Simulation summary

crystal, case, theory, remark, result
SiH3SiH2* fragmentation step giving SiH3* + SiH2* on an Mo(321) slab, -, optB88-vdW//rev-vdW-DF2, "the same calculation in rev-vdW-DF2 missed its lab check; an adsorbate has partly split; the barrier may be far too high, as the path may not begin at the reactant's lowest pose", activation barrier relative to the adsorbed reactant 0.62 eV
elementary step cyclo[CH(CH2CH3)CH2CH2CH2CH2CH2]* → cyclo[C(CH2CH3)CH2CH2CH2CH2CH2]* + H* on the Ru(10-15) surface, -, rev-vdW-DF2, this method missed its lab check, "activation barrier relative to the adsorbed reactant 0.61 eV; apparent activation barrier, referenced to the gas-phase reactant -0.54 eV"
reaction IrO(hfac)* → Ir(hfac)* + O* on Ir(111), hfac: hexafluoroacetylacetonate, rev-vdW-DF2, this method missed its lab check, activation barrier relative to the adsorbed reactant 0.68 eV
reaction Rh(acac)3* → Rh(CH3C(O)CHC(CH2)O)(acac)2* + H* on Rh(111) precovered with 2.5 CH3 per nm², "1.57 nm² cell, acac: acetylacetonate", r2SCAN+rVV10//rev-vdW-DF2, the same calculation in rev-vdW-DF2 missed its lab check on clean surfaces' barriers; the search may have missed a lower arrangement of the layer; the slab's lower magnetic state isn't used, "activation barrier relative to the adsorbed reactant 0.41 eV; ΔΔE_TS (covered − clean, each vs. gas phase) 0.49 eV"